Calculated properties

- tetragonal Ba2F2BrCl (space group P4mm), substitutional selenium on the chlorine site (Se_Cl), on 1 of 4 sublattice sites: r2SCAN total spin magnetic moment of the cell 1 Bohr magnetons, maximum site-projected spin moment 0.503 Bohr magnetons
- orthorhombic ordered Zr0.25Ti0.75O2 (space group C222), neutral titanium-site vacancy (V_Ti) (site 2 of 2), 36-atom simulation cell: PBEsol total spin magnetic moment of the cell 4 Bohr magnetons
- rhombohedral Sc2O3 (space group R-3c), substitutional arsenic on the oxygen site (As_O), on 1 of 24 sublattice sites: RPBE total spin magnetic moment of the cell 1 Bohr magnetons, maximum site-projected spin moment 0.333 Bohr magnetons
- orthorhombic HfGeO4 (space group Cmmm), substitutional nitrogen on the oxygen site (N_O) (next to 1 Ge and 2 Hf), x_N = 25%: r2SCAN total spin magnetic moment of the cell 1 Bohr magnetons, maximum site-projected spin moment 0.580 Bohr magnetons
- tetragonal Cr4AlCuS8 (space group I-4m2), substitutional antimony on the sulfur site (Sb_S) (next to 3 Cr and 1 Cu), on 1 of 16 sublattice sites: RPBE total spin magnetic moment of the cell 22.99 Bohr magnetons, maximum site-projected spin moment 2.772 Bohr magnetons
- triclinic Si2GeN4 (space group P1), neutral nitrogen-site vacancy (V_N) (site 9 of 16), 28-atom simulation cell: PBE (remark: doubtful) total spin magnetic moment of the cell 0.492 Bohr magnetons, maximum site-projected spin moment 0.114 Bohr magnetons
- cubic ordered Si0.875Ge0.125 (space group P-43m), substitutional antimony on the germanium site (Sb_Ge), on 1 of 4 sublattice sites: TPSS (remark: doubtful) total spin magnetic moment of the cell 0.257 Bohr magnetons, maximum site-projected spin moment 0.005 Bohr magnetons
- tetragonal CoScLiH5 (space group P4/nmm), substitutional titanium on the scandium site (Ti_Sc), on 1 of 4 sublattice sites: PBE (remark: doubtful: the moment doesn't fit the electron count, so bands are partly filled on this k-mesh) total spin magnetic moment of the cell 0.704 Bohr magnetons, maximum site-projected spin moment 0.184 Bohr magnetons
- cubic CoVSi (space group F-43m), substitutional palladium on the cobalt site (Pd_Co), x_Pd = 12.5%: optB86b-vdW (remark: doubtful) total spin magnetic moment of the cell 0.177 Bohr magnetons, maximum site-projected spin moment 0.026 Bohr magnetons
- trigonal ordered In0.5Ga0.5S0.25Se0.75 (space group P3m1), substitutional phosphorus on the sulfur site (P_S), on 1 of 4 sublattice sites: vdW-DF-cx (remark: doubtful) total spin magnetic moment of the cell 0.159 Bohr magnetons, maximum site-projected spin moment 0.036 Bohr magnetons
- tetragonal ordered Mo0.5W0.5O3 (space group P4mm), substitutional vanadium on the tungsten site, on 1 of 4 sublattice sites: r2SCAN (remark: doubtful) total spin magnetic moment of the cell 0.111 Bohr magnetons, maximum site-projected spin moment 0.013 Bohr magnetons
- Sc2AlN3 (space group Immm), neutral Sc vacancy, 30-atom cell: PBE (remark: doubtful) total spin magnetic moment of the cell 0.192 Bohr magnetons, maximum site-projected spin moment 0.024 Bohr magnetons
- tetragonal TaK3O8 (space group I-42m), neutral potassium-site vacancy (V_K) (4-fold site), 24-atom simulation cell: LDA total spin magnetic moment of the cell 1 Bohr magnetons, maximum site-projected spin moment 0.072 Bohr magnetons
- tetragonal AlBN2 (space group P-4m2), substitutional zinc on the aluminum site (Zn_Al), on 1 of 8 sublattice sites: r2SCAN (remark: doubtful) total spin magnetic moment of the cell 1 Bohr magnetons
- trigonal ordered In0.75Ga0.25Se0.625S0.375 (space group P3m1), substitutional lead on the indium site (Pb_In) (site 4 of 6), x_Pb = 5.56%: LDA (remark: doubtful) total spin magnetic moment of the cell 0.246 Bohr magnetons, maximum site-projected spin moment 0.046 Bohr magnetons
- PbFCl-type BaFCl, substitutional oxygen on the fluorine site (O_F), x_O = 25%: PBE+D3(BJ) total spin magnetic moment of the cell 1 Bohr magnetons, maximum site-projected spin moment 0.607 Bohr magnetons
- kieserite-type MgH2SeO5, neutral antisite magnesium on the selenium sublattice (Mg_Se), 36-atom simulation cell: PBE total spin magnetic moment of the cell 4 Bohr magnetons, maximum site-projected spin moment 0.749 Bohr magnetons
- orthorhombic Sb2S3 (space group Pnma), substitutional titanium on the antimony site (Ti_Sb) (3-fold site), on 1 of 16 sublattice sites: PBE+D3(BJ) total spin magnetic moment of the cell 0.998 Bohr magnetons, maximum site-projected spin moment 0.718 Bohr magnetons
- monoclinic GeSi2O6 (space group C2), substitutional aluminum on the silicon site (Al_Si), x_Al = 12.5%: PBE total spin magnetic moment of the cell 1.001 Bohr magnetons, maximum site-projected spin moment 0.165 Bohr magnetons
- trigonal ordered Mg0.5Cd0.5S0.5Se0.5 (space group P3m1), substitutional silver on the cadmium site (Ag_Cd), on 1 of 9 sublattice sites: HSE06 (remark: doubtful) total spin magnetic moment of the cell 1 Bohr magnetons, maximum site-projected spin moment 0.245 Bohr magnetons
- orthorhombic ordered W0.25Mo0.75S1.5Se0.5 (space group Pmm2), substitutional bismuth on the selenium site (Bi_Se), on 1 of 4 sublattice sites: PBE (remark: doubtful: the moment doesn't fit the electron count, so bands are partly filled on this k-mesh) total spin magnetic moment of the cell 0.886 Bohr magnetons, maximum site-projected spin moment 0.244 Bohr magnetons
- vacancy-ordered double perovskite SnCs2Cl6, substitutional scandium on the tin site (Sc_Sn), on 1 of 4 sublattice sites: r2SCAN total spin magnetic moment of the cell 1 Bohr magnetons, maximum site-projected spin moment 0.108 Bohr magnetons
- stishovite (SiO2) (space group P42/mnm), neutral silicon-site vacancy (V_Si), 24-atom simulation cell: AM05 (remark: doubtful: the moment doesn't fit the electron count, so bands are partly filled on this k-mesh) total spin magnetic moment of the cell 3.038 Bohr magnetons, maximum site-projected spin moment 0.508 Bohr magnetons
- GeSi5N8 (space group Pm), neutral N vacancy (site 8 of 8), 28-atom cell: PBE (remark: doubtful) total spin magnetic moment of the cell 0.458 Bohr magnetons, maximum site-projected spin moment 0.044 Bohr magnetons